DFT (r2SCAN) predicts that Al5CuLi3 [P-3m1, no. 164] has a width of the hyperbolic energy window of 0.00 eV, a metric chroma (C*) of 1, a CIE 1976 lightness (L*) of 88, a color coordinate a* of -1, a colour coordinate b* of 0.00 and a smallest principal value of ħω_p of 4.05 eV.

r2SCAN+D4 gives MoTiS [P4/nmm, no. 129] a width of the hyperbolic energy window of 0.15 eV, a metric chroma (C*) of 2, a CIE 1976 lightness (L*) of 76, a color coordinate a* of -2, a colour coordinate b* of 1 and a smallest principal value of ħω_p of 1.31 eV.

r2SCAN+rVV10 predicts that NiAs-type VP [P63/mmc] has a width of the hyperbolic energy window of 0.00 eV, a metric chroma (C*) of 4, a CIE 1976 lightness (L*) of 75, a color coordinate a* of 2, a colour coordinate b* of 3 and a smallest principal value of ħω_p of 2.20 eV.

DFT (r2SCAN) predicts that BaAu3Ga [P4/nmm] has a width of the hyperbolic energy window of 0.00 eV, a metric chroma (C*) of 6, a CIE 1976 lightness (L*) of 73, a color coordinate a* of -1, a colour coordinate b* of -6 and a smallest principal value of ħω_p of 3.19 eV.

DFT (r2SCAN) predicts that Zr2ScS4 [P2/m, no. 10] has a width of the hyperbolic energy window of 0.00 eV, a metric chroma (C*) of 35, a CIE 1976 lightness (L*) of 62, a color coordinate a* of 25, a colour coordinate b* of 25 and a smallest principal value of ħω_p of 3.55 eV.

DFT (r2SCAN) predicts that GaAu2Li [Fm-3m, no. 225] has a width of the hyperbolic energy window of 0.00 eV, a metric chroma (C*) of 13, a CIE 1976 lightness (L*) of 83, a color coordinate a* of 13, a colour coordinate b* of 0.00 and a smallest principal value of ħω_p of 8.43 eV.

r2SCAN+rVV10 gives LiIn3Bi [R3m] a width of the hyperbolic energy window of 0.19 eV, a metric chroma (C*) of 8, a CIE 1976 lightness (L*) of 71, a color coordinate a* of 5, a colour coordinate b* of -7 and a smallest principal value of ħω_p of 1.94 eV.

DFT (r2SCAN) predicts that ScHCl [R-3m, no. 166] has a width of the hyperbolic energy window of 0.18 eV, a metric chroma (C*) of 16, a CIE 1976 lightness (L*) of 63, a color coordinate a* of 9, a colour coordinate b* of -13 and an α_sol (flat surface) of 67 %.

DFT (r2SCAN) gives Pt2Si [P-62m, no. 189] a width of the hyperbolic energy window of 0.11 eV, a metric chroma (C*) of 4, a CIE 1976 lightness (L*) of 81, a color coordinate a* of -2, a colour coordinate b* of 3 and a smallest principal value of ħω_p of 3.66 eV.

DFT (r2SCAN) predicts that NaAuIn2 [Cmcm] has a width of the hyperbolic energy window of 0.00 eV, a metric chroma (C*) of 2, a CIE 1976 lightness (L*) of 82, a color coordinate a* of 2, a colour coordinate b* of 0.00 and a smallest principal value of ħω_p of 3.76 eV.

r2SCAN+rVV10 predicts that LuS3 [Cmcm, no. 63] has a width of the hyperbolic energy window of 2.69 eV, a metric chroma (C*) of 8, a CIE 1976 lightness (L*) of 85, a color coordinate a* of -3, a colour coordinate b* of 7 and a smallest principal value of ħω_p of 0.39 eV.

DFT (r2SCAN) gives ZrBCl [P-3m1, no. 164] a width of the hyperbolic energy window of 0.51 eV, a metric chroma (C*) of 3, a CIE 1976 lightness (L*) of 64, a color coordinate a* of -2, a colour coordinate b* of 2 and a smallest principal value of ħω_p of 0.43 eV.

DFT (r2SCAN) predicts that GaCaN [P4/nmm, no. 129] has a width of the hyperbolic energy window of 0.70 eV, a metric chroma (C*) of 18, a CIE 1976 lightness (L*) of 64, a color coordinate a* of 12, a colour coordinate b* of 13 and a smallest principal value of ħω_p of 1.92 eV.

DFT (r2SCAN) gives SnAg6Mg [Fm-3m, no. 225] a width of the hyperbolic energy window of 0.00 eV, a metric chroma (C*) of 5, a CIE 1976 lightness (L*) of 91, a color coordinate a* of 2, a colour coordinate b* of 5 and a smallest principal value of ħω_p of 7.06 eV.

DFT (r2SCAN) gives Au2Ga2Sb [I4/mmm] a width of the hyperbolic energy window of 0.00 eV, a metric chroma (C*) of 1, a CIE 1976 lightness (L*) of 87, a color coordinate a* of 1, a colour coordinate b* of 0.00 and a smallest principal value of ħω_p of 6.18 eV.

r2SCAN+rVV10 predicts that Sc2InC [P63/mmc] has a width of the hyperbolic energy window of 0.34 eV, a metric chroma (C*) of 9, a CIE 1976 lightness (L*) of 75, a color coordinate a* of 0.00, a colour coordinate b* of 9 and a smallest principal value of ħω_p of 0.66 eV.

r2SCAN+rVV10 gives Hg2Cd [I4/mmm] a width of the hyperbolic energy window of 0.00 eV, a metric chroma (C*) of 6, a CIE 1976 lightness (L*) of 90, a color coordinate a* of 4, a colour coordinate b* of 5 and a smallest principal value of ħω_p of 7.64 eV.

DFT (r2SCAN) predicts that Ti4CCl4 [P-3m1, no. 164] has a width of the hyperbolic energy window of 0.17 eV, a metric chroma (C*) of 3, a CIE 1976 lightness (L*) of 68, a color coordinate a* of 0.00, a colour coordinate b* of 3 and a smallest principal value of ħω_p of 0.01 eV.

r2SCAN+rVV10 gives ScPt2Te4I [P3m1, no. 156] a width of the hyperbolic energy window of 0.05 eV, a metric chroma (C*) of 6, a CIE 1976 lightness (L*) of 75, a color coordinate a* of -5, a colour coordinate b* of 3 and a smallest principal value of ħω_p of 0.41 eV.

DFT (r2SCAN) predicts that PtAsS [P213] has a width of the hyperbolic energy window of 0.00 eV, a metric chroma (C*) of 8, a CIE 1976 lightness (L*) of 66, a color coordinate a* of -6, a colour coordinate b* of -6 and a smallest principal value of ħω_p of 3.15 eV.

DFT (r2SCAN) predicts that LiMgIn5 [P4/mmm] has a width of the hyperbolic energy window of 0.00 eV, a metric chroma (C*) of 2, a CIE 1976 lightness (L*) of 92, a color coordinate a* of 1, a colour coordinate b* of -1 and a smallest principal value of ħω_p of 7.43 eV.

DFT (r2SCAN) gives ZnSc3C [Pm-3m, no. 221] a width of the hyperbolic energy window of 0.00 eV, a metric chroma (C*) of 9, a CIE 1976 lightness (L*) of 76, a color coordinate a* of -8, a colour coordinate b* of -5 and a smallest principal value of ħω_p of 2.38 eV.

DFT (r2SCAN) gives Ni2LuCaGe4 [Amm2, no. 38] a width of the hyperbolic energy window of 0.00 eV, a metric chroma (C*) of 2, a CIE 1976 lightness (L*) of 72, a color coordinate a* of -1, a colour coordinate b* of 2 and a smallest principal value of ħω_p of 3.62 eV.

DFT (r2SCAN) predicts that delta-Al3Pd2 [P-3m1, no. 164] has a width of the hyperbolic energy window of 0.00 eV, a metric chroma (C*) of 14, a CIE 1976 lightness (L*) of 77, a color coordinate a* of -2, a colour coordinate b* of 14 and a smallest principal value of ħω_p of 5.05 eV.